Simulation summary

| Formula | Space group | System | Functional | Remark | Heat of formation [eV atom⁻¹] |
|---|---|---|---|---|---|
| Fe7Co2Al3 | Immm | Immm ordered phase, 67% dissimilar pairs | PBEsol | - | -0.17 |
| RuPN | Cm | - | PBEsol | - | -0.27 |
| BaLuCuAlO5 | P4mm | - | rSCAN | doubtful: it includes the strain energy of another functional's geometry | -2.86 |
| V4AlSn | I422 | - | MACE-MPA-0 (machine-learned potential) | - | 0.22 |
| TiSn2S6 | R-3 | - | LDA | doubtful: it includes the strain energy of another functional's geometry | -0.74 |
| BiAlF6 | R-3 | - | r2SCAN | - | -3.21 |
| CrPt9Au2 | P4/mmm | - | PBEsol | - | -0.05 |
| Hf5ZrS3 | R3 | - | r2SCAN | - | -1.17 |